r2SCAN+rVV10 gives a surface W atom (bonded to 2 O and 10 W, and to C of the adsorbate; 1.2 Å below the adsorbate-free surface's top heavy atom) beside reacted Mo(CO)6 (split into C5MoO5 (on O) and CO (on W)) on O-covered W(110) (0.50 ML, threefold sites, 2×1) (coverage 0.88 × 10¹⁴ cm⁻²) (remark: other products may be lower) a smallest bonded W–O distance of 2.06 angstrom, a largest bonded W–O distance of 2.08 angstrom, a min. W-W bond distance of 2.65 angstrom, a maximum W–W bond length of 3.26 angstrom and a d(W–C_ads) of 2.56 angstrom.

PW6B95-D3(BJ)//ωB97X-D3(BJ) gives the encounter complex in the gas-phase protolytic reaction of Ti(CH<sub>3</sub>)(NH<sub>2</sub>)Cl<sub>2</sub> with NH<sub>3</sub> yielding Ti(CH<sub>3</sub>)(NH<sub>2</sub>)<sub>2</sub>Cl and HCl (total electron spin 0) (remark: not checked against measurements) an enthalpy change from the free reactants at 298 K of -55.6 kJ mol⁻¹.

r2SCAN molecular dynamics gives the recoil ejection of F from the surface of (10-10) surface of GaN with one F bonded to each surface Ga and one H bonded to each surface N (T = 0 K, cell area A = 0.99 nm², E<sub>recoil</sub> = 6.153 eV, outward and ⊥ surface, outermost F bound to 1 surface Ga, single trajectory) a potential energy change ΔV at 7.09 fs along the trajectory of 1.33 eV, a potential energy change ΔV at 15.47 fs along the trajectory of 2.95 eV, a potential energy change ΔV at 24.47 fs along the trajectory of 4.01 eV, a potential energy change ΔV at 37.97 fs along the trajectory of 4.75 eV, a potential energy change ΔV at 52.97 fs along the trajectory of 5.13 eV and a potential energy change ΔV at 69.47 fs along the trajectory of 5.37 eV.

r2SCAN meta-GGA gives a sodium substitutional on gallium (Na<sub>Ga</sub>) in beta-Ga<sub>2</sub>O<sub>3</sub> (Ga site, CN = 6 (O), d<sub>avg</sub> = 2.00 Å, M = 0 μB (q = 0), 1 μB (q = -1)) (remark: the spin is unsure; this method missed its lab check) an acceptor level (0/1-) above E<sub>v</sub> of 0.17 eV and an acceptor level (0/1-) below E<sub>c</sub> of 2.85 eV.

r2SCAN+rVV10 predicts that the band of the skeletal bend at Al bonded to two Cl and two O (mixed with the Al-Cl stretch of Cl bonded to Al and In; Zn-O stretch of O bonded to Al and two Zn; one mode per cell) at the reacting site before the step O-AlCl2* + H2O → O-AlCl(OH)* + HCl (earlier: AlCl3 monomer binds at O-H and loses Cl as HCl) on a-InGaZnO<sub>4</sub> (6.9 OH/nm²) (cell area 1.2 nm²) (remark: such values missed their lab check in r2SCAN+rVV10; one small patch, and a learned potential made the glass; less sure, as it couples to atoms that were held) has a harmonic wavenumber of 447 1/cm and a harmonic wavenumber ν̃ of the deuterated analogue (D instead of H) of 444 1/cm.

non-spin-polarized r2SCAN+rVV10//rev-vdW-DF2 predicts that the reaction SiBrI<sub>3</sub>* → SiI<sub>3</sub>* + Br* on HfSi(210) (remark: the same calculation in rev-vdW-DF2 missed its lab check; these minima needn't be the lowest) has a forward reaction barrier relative to the local minimum directly before the TS of -0.002 eV and a reverse reaction barrier, E<sub>b</sub>,rev, from the minimum reached by downhill relaxation from the TS to the product side of 0.262 eV.

RPBE ΔSCF on r2SCAN+rVV10 geometries predicts that a Si atom (bonded to 4 O) of intact adsorbed Si(OMe)4 on clean (111) surface of copper (coverage 1.14 × 10¹⁴ cm⁻²) (remark: its lab check passed, but had no case like this; the hole is probably overscreened in this small cell) has a binding energy of the Si 2p3/2 photoemission line (zero at the Fermi level, calibrated using one measured line) of 102.90 eV.

r2SCAN meta-GGA gives a Zn atom (bonded to 4 O; 3.56 Å from the defect) at an O vacancy holding one H (charge +1; as H on metal; the missing O was bonded to 4 Zn; nearest metals Zn at 1.9 Å, Zn at 2.0 Å, Zn at 2.2 Å, Zn at 2.3 Å and Zn at 2.7 Å) in amorphous In-Zn oxide (In:Zn = 1:5) (remark: not checked against measurements; a learned potential made the glass; without the cell's charged background, about 0.2 eV higher per unit of positive charge; with the core hole its sign may differ) an initial-state contribution to the Zn 1s binding energy shift from the average over Zn atoms in the defect-free film of 0.14 eV and an initial-state zinc 1s core-electron binding energy minus that of the same atom without the defect of 0.18 eV.

ωB97M-V/SMD//B3LYP-D4 predicts that the aqueous cleavage of the Si-N bond of Si(NH2)2(OH)-N(SiH3)2 (a cluster model of silicon nitride) by H2PO4⁻ (3 further explicit waters, etchant at 1 mol/L, associative path) (remark: this method missed its lab check) has a Gibbs energy of the third reaction intermediate (adduct) minus the summed Gibbs energies of the individual reactants at 25 °C of 13.1 kJ mol⁻¹, a ΔG(isolated reactants → Si–N cleavage TS4) at 25 °C of 14.6 kJ mol⁻¹ and a free energy of the product complex with respect to the isolated reactants at 25 °C of -9.8 kJ mol⁻¹.

PBEsol ΔSCF on r2SCAN+rVV10 geometries predicts that a surface Hf atom (bonded to 5 O, and to F of the adsorbate; 0.9 Å below the adsorbate-free surface's top heavy atom) beside intact adsorbed WF6 on pristine (001) facet of m-HfO<sub>2</sub> (coverage 0.95 × 10¹⁴ cm⁻²) (remark: its lab check passed, but had no case like this; the surface is metastable, as it has a lower form; its calibration, in a metal, may not carry over; at best metastable, as a reacted form is lower; a bond of the surface opens; less sure for a transition metal in a compound) has a Hf 4f7/2 binding energy (referenced to the vacuum level of the adsorbate-free surface, calibrated to one measured line) of 21.90 eV.

harmonic transition-state theory on optB88-vdW//rev-vdW-DF2 predicts that the reaction AlH(CH3)2Cl* → AlH(CH3)2* + Cl* on Al-terminated NiAl(100) (remark: the same calculation in rev-vdW-DF2 missed its lab check on barriers; a bond is so stretched that an adsorbate may be little more than its pieces) has a lg(k<sub>fwd</sub>/s⁻¹) at 200 °C of 9.8, a lg(k<sub>fwd</sub>/s⁻¹) at 300 °C of 10.2 and a lg(k<sub>fwd</sub>/s⁻¹) at 400 °C of 10.5.

rev-vdW-DF2 gives interstitially dissolved fluorine just under the stepped (321) face of molybdenum (F adlayer at 10.8 at./nm² (6 at./cell), most weakly held atom buried at its energetically preferred site no more than 2.15 Å down, rest of the layer still on the surface) a height of the fluorine atom over the uppermost atoms of the pristine surface of -2.41 angstrom, a nearest F–Mo separation of 2.09 angstrom, a shortest distance from this fluorine atom to another fluorine atom of the layer of 3.14 angstrom and a net charge on fluorine (Bader partitioning) of -0.81 e.

HSE06 on r2SCAN+rVV10 geometries gives polar Pca2₁ orthorhombic Hf<sub>0.5</sub>Zr<sub>0.5</sub>O<sub>2</sub> (uniform cation-plane-crossing switching path through Pbcm (oxygen crosses), (101) film, ε<sub>biax</sub> = +2%, one quasirandom Hf<sub>16</sub>Zr<sub>16</sub>O<sub>64</sub> cell) (remark: not checked against measurements) a ferroelectric switching barrier of 211.2 meV per formula unit.

r2SCAN+rVV10 gives Al+Ta co-substituted Hf<sub>0.5</sub>Zr<sub>0.5</sub>O<sub>2</sub> with the tetragonal P42/nmc structure (cation-site fractions: 6.25% Al, 6.25% Ta) (epitaxial constraint: polar phase (001), biaxial strain 0%, orientation of lowest energy for this phase, 1 SQS, Hf<sub>14</sub>Zr<sub>14</sub>Al<sub>2</sub>Ta<sub>2</sub>O<sub>64</sub>) (remark: the tetragonal cell is distorted, and is tetragonal only on average) a mean net Bader charge of Al of 2.59 e, a mean net Bader charge of Hf of 2.73 e, a mean net Bader charge of Zr of 2.69 e, a mean net Bader charge of Ta of 3.04 e and a mean net Bader charge of O of -1.36 e.

harmonic transition-state theory on rev-vdW-DF2 gives the reaction Ir(hfac)(CO)2* → Ir(CO)2* + hfac* on Ir(111) precovered with 4.3 C2H5 per nm² (1.61 nm² cell, hfac: hexafluoroacetylacetonate) (remark: this method missed its lab check on clean surfaces' barriers; the barrier may be too high, as the path starts above the reactants' lowest state; may be too fast, as any rise to the separated fragments isn't counted) a lg(k<sub>fwd</sub>/s⁻¹) at 200 °C of -9.3, a lg(k<sub>fwd</sub>/s⁻¹) at 300 °C of -5.6 and a lg(k<sub>fwd</sub>/s⁻¹) at 400 °C of -2.9.

r2SCAN ΔSCF on r2SCAN+rVV10 geometries predicts that a C atom (in C6H18ClGaSbSi2; bonded to 3 H and Si; one of 6 alike) of the adsorbed product of the step O-GaCl2* + Sb(SiMe3)3 → O-GaCl(Sb(SiMe3)2)* + SiMe3Cl (earlier: GaCl3 monomer binds at O-H and loses Cl as HCl) on α-cristobalite SiO2(101) with 4.9 single silanols per nm² (coverage 0.61 per nm²) (remark: its lab check passed, but had no case like this; the product may have lower forms; less sure, as electrons probably drifted into a level that the hole pulls down) has a C 1s binding energy (referenced to the vacuum level of the adsorbate-free surface, calibrated to one measured line) of 289.61 eV.